Q: What does r2SCAN meta-GGA give for a Zn atom (neighbours O at 1.92, 1.95, 2.05 and 2.15 Å; nearest metal Ga at 2.95 Å; 5.34 Å from the defect) at an O vacancy holding one H (charge 0; as H on metal; the missing O was bonded to 3 Ga; nearest metals Ga at 2.2 Å, Ga at 2.3 Å, Ga at 2.4 Å, Ga at 2.7 Å and Zn at 3.0 Å) in amorphous gallium zinc oxide with an atomic Ga:Zn ratio of 2:1 (remark: not checked against measurements; a learned potential made the glass; the isotropic part lacks core polarization; this form is never the stable one in HSE06)?
A: The isotropic ⁶⁷Zn hyperfine coupling constant is 7.4 MHz, the smallest-magnitude principal value of the ⁶⁷Zn hyperfine tensor is 7.1 MHz, the principal ⁶⁷Zn hyperfine coupling constant of intermediate magnitude is 7.3 MHz and the largest-magnitude principal value of the ⁶⁷Zn hyperfine tensor is 7.7 MHz.

Q: What does HSE06 on r²SCAN geometries give for a Zn atom (neighbours O at 1.94, 2.02, 2.03 and 2.04 Å; nearest metal In at 3.03 Å; 2.08 Å from the defect) at an O vacancy holding one H (charge 0; as H on metal; the missing O was bonded to 2 Ga and 1 Zn; nearest metals Ga at 1.8 Å, Ga at 1.9 Å, Zn at 2.1 Å, Zn at 3.5 Å and In at 3.7 Å) in amorphous In-Ga-Zn oxide (In:Ga:Zn = 1:4:1) (remark: not checked against measurements; a learned potential made the glass; it may ionize in a larger cell; the isotropic part lacks core polarization; this form is never the stable one in HSE06)?
A: The isotropic ⁶⁷Zn hyperfine coupling constant is 33.3 MHz, the smallest-magnitude principal value of the ⁶⁷Zn hyperfine tensor is 29.8 MHz, the principal ⁶⁷Zn hyperfine coupling constant of intermediate magnitude is 30.6 MHz and the largest-magnitude principal value of the ⁶⁷Zn hyperfine tensor is 39.4 MHz.

Task: estimate the r2SCAN meta-GGA result for a Zn atom (neighbours O at 1.90, 1.95, 2.01 and 2.06 Å; nearest metal Zn at 2.81 Å; 4.79 Å from the defect) at an O vacancy holding one H (charge 0; as H on metal; the missing O was bonded to 1 In and 2 Zn; nearest metals Zn at 1.6 Å, In at 2.1 Å, In at 2.5 Å, Ga at 3.0 Å and Zn at 3.0 Å) in amorphous indium gallium zinc oxide with an atomic ratio of In:Ga:Zn = 1:1:4 (remark: not checked against measurements; a learned potential made the glass; the isotropic part lacks core polarization; this form is never the stable one in HSE06).
Answer: isotropic ⁶⁷Zn hyperfine coupling constant 13.4 MHz, smallest-magnitude principal value of the ⁶⁷Zn hyperfine tensor 12.6 MHz, principal ⁶⁷Zn hyperfine coupling constant of intermediate magnitude 12.9 MHz and largest-magnitude principal value of the ⁶⁷Zn hyperfine tensor 14.6 MHz

Q: What does LAK on r²SCAN geometries give for a Zn atom (neighbours O at 2.00, 2.01 and 2.04 Å; H at 1.69 Å; nearest metal Zn at 2.85 Å; 1.69 Å from the defect) at an O vacancy holding one H (charge 0; as H on metal; the missing O was bonded to 1 Ga and 3 Zn; nearest metals Zn at 1.6 Å, Ga at 1.8 Å, Zn at 2.2 Å, Zn at 2.7 Å and Zn at 3.5 Å) in amorphous indium gallium zinc oxide with an atomic ratio of In:Ga:Zn = 1:3:6 (remark: not checked against measurements; a learned potential made the glass; the isotropic part lacks core polarization; this form is never the stable one in HSE06)?
A: The isotropic ⁶⁷Zn hyperfine coupling constant is 16.2 MHz, the smallest-magnitude principal value of the ⁶⁷Zn hyperfine tensor is 13.7 MHz, the principal ⁶⁷Zn hyperfine coupling constant of intermediate magnitude is 15.0 MHz and the largest-magnitude principal value of the ⁶⁷Zn hyperfine tensor is 19.9 MHz.

Q: What does HSE06 on r²SCAN geometries give for a Zn atom (neighbours O at 1.89, 1.93, 2.10 and 2.12 Å; nearest metal Zn at 2.89 Å; 2.23 Å from the defect) at an O vacancy holding one H (charge 0; as H on metal; the missing O was bonded to 1 In and 2 Zn; nearest metals Zn at 1.9 Å, In at 2.2 Å, Zn at 2.2 Å, In at 2.8 Å and Zn at 3.1 Å) in amorphous indium gallium zinc oxide with an atomic ratio of In:Ga:Zn = 2:1:3 (remark: not checked against measurements; a learned potential made the glass; it may ionize in a larger cell; the isotropic part lacks core polarization; this form is never the stable one in HSE06)?
A: The isotropic ⁶⁷Zn hyperfine coupling constant is 22.9 MHz, the smallest-magnitude principal value of the ⁶⁷Zn hyperfine tensor is 15.8 MHz, the principal ⁶⁷Zn hyperfine coupling constant of intermediate magnitude is 20.7 MHz and the largest-magnitude principal value of the ⁶⁷Zn hyperfine tensor is 32.1 MHz.

Q: What does LAK on r²SCAN geometries give for a Zn atom (neighbours O at 1.97, 1.98 and 2.00 Å; nearest metal Zn at 2.81 Å; 1.9 Å from the defect) at an O vacancy with one H 2.0 Å away (charge 0; as H on metal; the missing O was bonded to 4 Zn; the metals nearest to the vacant site are Zn at 1.9 Å, Zn at 1.9 Å, Zn at 2.3 Å, Zn at 2.4 Å and Zn at 3.4 Å) in amorphous indium zinc oxide with an atomic In:Zn ratio of 1:5 (remark: not checked against measurements; a learned potential made the glass; it may ionize in a larger cell; the isotropic part lacks core polarization; this form is never the stable one in HSE06)?
A: The isotropic ⁶⁷Zn hyperfine coupling constant is 202 MHz, the smallest-magnitude principal value of the ⁶⁷Zn hyperfine tensor is 193 MHz, the principal ⁶⁷Zn hyperfine coupling constant of intermediate magnitude is 194 MHz and the largest-magnitude principal value of the ⁶⁷Zn hyperfine tensor is 219 MHz.

Q: What does r2SCAN meta-GGA give for a Zn atom (neighbours O at 1.92, 1.96 and 2.02 Å; nearest metal Zn at 2.76 Å; 4.76 Å from the defect) with the most spin in its sphere at an O vacancy holding one H (charge 0; as H on metal; the missing O was bonded to 4 Zn; nearest metals Zn at 1.8 Å, Zn at 1.9 Å, Zn at 2.1 Å, Zn at 2.4 Å and Zn at 3.6 Å) in amorphous gallium zinc oxide with an atomic Ga:Zn ratio of 1:5 (remark: not checked against measurements; a learned potential made the glass; the isotropic part lacks core polarization; this form is never the stable one in HSE06)?
A: The isotropic ⁶⁷Zn hyperfine coupling constant is 407 MHz, the smallest-magnitude principal value of the ⁶⁷Zn hyperfine tensor is 395 MHz, the principal ⁶⁷Zn hyperfine coupling constant of intermediate magnitude is 397 MHz and the largest-magnitude principal value of the ⁶⁷Zn hyperfine tensor is 430 MHz.

Task: estimate the r2SCAN meta-GGA result for a Zn atom (neighbours O at 1.85, 1.86 and 1.94 Å; H at 1.75 Å; nearest metal In at 3.08 Å; 1.75 Å from the defect) at interstitial H (charge 0; as H on metal; nearest metals Zn at 1.8 Å, In at 2.2 Å, In at 2.8 Å, In at 3.0 Å and Zn at 3.1 Å) in amorphous indium zinc oxide with an atomic In:Zn ratio of 5:1 (remark: a learned potential made the glass; the structure isn't a minimum in HSE06; the isotropic part lacks core polarization; this form is never the stable one in HSE06).
Answer: isotropic ⁶⁷Zn hyperfine coupling constant -59.6 MHz, smallest-magnitude principal value of the ⁶⁷Zn hyperfine tensor -45.3 MHz, principal ⁶⁷Zn hyperfine coupling constant of intermediate magnitude -55.2 MHz and largest-magnitude principal value of the ⁶⁷Zn hyperfine tensor -78.2 MHz

Q: What does HSE06 on r²SCAN geometries give for a Zn atom (neighbours O at 1.92, 1.98, 1.99 and 1.99 Å; nearest metal Zn at 2.97 Å; 4.12 Å from the defect) at an O vacancy holding one H (charge 0; as H on metal; the missing O was bonded to 2 Ga and 1 Zn; nearest metals Ga at 1.9 Å, Ga at 2.0 Å, Zn at 3.4 Å, Ga at 3.7 Å and Ga at 3.7 Å) in amorphous gallium zinc oxide with an atomic Ga:Zn ratio of 1:1 (remark: not checked against measurements; a learned potential made the glass; the isotropic part lacks core polarization; this form is never the stable one in HSE06)?
A: The isotropic ⁶⁷Zn hyperfine coupling constant is 7.8 MHz, the smallest-magnitude principal value of the ⁶⁷Zn hyperfine tensor is 7.5 MHz, the principal ⁶⁷Zn hyperfine coupling constant of intermediate magnitude is 7.7 MHz and the largest-magnitude principal value of the ⁶⁷Zn hyperfine tensor is 8.3 MHz.